First-principles data

formula & symmetry & functional & ⟨dNN⟩ (Ti site, 5-fold coordination) [Å] \\
\hline
TiNb5C5 & Cm & PBE & 2.177 \\